1. alpha-aluminum oxide [#167], O vacancy (V_O), charge 0, atom: Al with 5 O at 1.87 to 2.05 Å, 1.8 Å from the defect: HSE06 ΔSCF on r²SCAN geometries (remark: such values missed their lab check, which had only other elements) ΔBE(Al 2p) vs. defect-free bulk -0.48 eV
2. wurtzite aluminum nitride, substitutional Tc impurity at the Al site (Tc_Al), charge 0, atom: Al with 4 N at 1.89 to 1.95 Å, 4.6 Å from the defect: HSE06 ΔSCF on r²SCAN geometries (remark: such values missed their lab check, which had only other elements) ΔBE(Al 2p) vs. defect-free bulk 0.30 eV
3. o-HfO₂(100) on a-Al₂O₃, Al atom (bonded to 5 O at 1.80 to 1.90 Å; 4.0 Å into the amorphous Al2O3 from the interface) in a stack: HSE06 ΔSCF (remark: atoms' shifts narrowly missed their lab check; one small model of the interface; the frozen core made Al's shifts 12% off in test molecules) Al 2p binding energy shift relative to the average inside the amorphous Al₂O₃ -0.29 eV
4. a-Al₂O₃/a-SiO₂ stack, Al atom (bonded to 1 H at 1.62 Å, 3 O at 1.77 to 2.10 Å and 1 Si at 2.43 Å; bonded to the added H; 2.1 Å into the amorphous Al2O3 from the interface) at an O vacancy with added H (charge -1; 1.2 Å into the amorphous Al2O3 from the interface) in a stack: r²SCAN ΔSCF on HSE06 geometries (remark: atoms' shifts narrowly missed their lab check; one small model of the interface; atoms move off their sites; the frozen core made Al's shifts 12% off in test molecules) Al 2p chemical shift relative to the same atom in the absence of the defect -1.07 eV
5. IGZO [#10], Sn-Al pair (Sn_Ga–Al_Ga), Ga and Zn ordered in rows, charge +1, atom: Al with 5 O at 1.80 to 2.09 Å, part of the defect: PBEsol ΔSCF on r²SCAN geometries (remark: such values missed their lab check, which had only other elements) ΔEB(Al 2p) relative to Al_Ga (q = 0) 0.34 eV
6. diamond cubic Si [Fd-3m], Al on Si's site next to Se on Si's site, charge +1, atom: Al with 3 Si at 2.40 to 2.41 Å and 1 Se at 2.57 Å, part of the defect: PBEsol ΔSCF on r²SCAN geometries (remark: such values missed their lab check, which had only other elements; one k-point can split like atoms by about 0.3 eV) ΔEB(Al 2p) relative to Al_Si (q = -1) 1.38 eV
7. a-Al₂O₃/a-InGaZnO₄ stack, Al atom (bonded to 3 O at 1.76 to 1.78 Å and 1 N at 1.82 Å; bonded to the added N; 0.5 Å into the amorphous Al2O3 from the interface) at an O vacancy with added NH (charge 0; 1.2 Å into the amorphous InGaZnO4 from the interface) in a stack: HSE06 ΔSCF (remark: atoms' shifts narrowly missed their lab check; one small model of the interface; the frozen core made Al's shifts 12% off in test molecules) Al 2p chemical shift relative to the same atom in the absence of the defect -0.22 eV
8. a-Al₂O₃/a-InGaZn₄O₇ stack, Al atom (bonded to 5 O at 1.80 to 2.10 Å; 4.1 Å from the defect's centre; 3.1 Å into the amorphous Al2O3 from the interface) at an O vacancy with added 2 H (charge +4; 0.3 Å into the amorphous InGaZn4O7 from the interface) in a stack: HSE06 ΔSCF (remark: atoms' shifts narrowly missed their lab check; one small model of the interface; includes a wider rearrangement of the stack; atoms move off their sites; the passivant doesn't stay bonded at the defect; the frozen core made Al's shifts 12% off in test molecules) Al 2p chemical shift relative to the same atom in the absence of the defect 1.85 eV
9. amorphous Al2O3 on β-Ga2O3(-201), Al atom (bonded to 3 O at 1.75 to 1.77 Å and 1 F at 1.83 Å; bonded to the added F; 0.5 Å into the amorphous Al2O3 from the interface) at an O vacancy with added F (charge +1; 0.9 Å into the amorphous Al2O3 from the interface) in a stack: HSE06 ΔSCF (remark: atoms' shifts narrowly missed their lab check; one small model of the interface; the glass has partly ordered; the frozen core made Al's shifts 12% off in test molecules) Al 2p chemical shift relative to the same atom in the absence of the defect 1.11 eV
10. Al2O3 on Al0.25Ga0.75N(0001), Al atom (bonded to 5 O at 1.77 to 1.99 Å; 2.1 Å from the defect's centre; 1.9 Å into the amorphous Al2O3 from the interface at the Ga face (0001) of Al0.25Ga0.75N) at an O vacancy (charge +2; 0.8 Å into the amorphous Al2O3 from the interface at the Ga face (0001) of Al0.25Ga0.75N) in a stack: r²SCAN ΔSCF on HSE06 geometries (remark: atoms' shifts narrowly missed their lab check; one small model of the interface; the glass has partly ordered; the frozen core made Al's shifts 12% off in test molecules; includes this model's interface dipole) Al 2p CLS vs. the mean BE in the defect-free Al₀.₂₅Ga₀.₇₅N interior 1.98 eV